Computed values

According to vdW-DF3-opt1, Ga2In3MgO8 (space group #44) has a density of states N(E) averaged over approximately E_F ± 0.4 eV of 0.093 states/eV per atom.

According to rev-vdW-DF2, ordered BiOCl0.5Br0.5 (space group #99) has a CBM effective mass of 0.40 m_e.

According to PBEsol+D3(BJ), a neutral V(Ga) center in ordered Ga0.25Al0.75P (space group #25) (32-atom supercell under -0.75% (100) biaxial strain ({110} of the parent cubic lattice)) (remark: doubtful: the moment doesn't fit the electron count, so bands are partly filled on this k-mesh) has a M_tot per cell of 1.885 μB and a maximum site-projected spin moment of 0.139 μB.

At the r²SCAN level, AuPd4Zn5 (space group #123) shows a mean atomic volume of 14.3 Å³ per atom.